Computed values

Formula, Symmetry, Functional, Remark, Density ρ [g/cm^3], Mean nearest-neighbor separation [Å], a-axis length [Å], Lattice parameter c [Å], d_avg (Mn site to first-shell neighbours) [Å]
tetragonal Mn₃V₂, "I4/mmm, tetragonal", DFT (r2SCAN), "doubtful: a missing or small moment may come from starting with too little spin, or none", 7.750, 2.452, 2.839, 14.18, 2.560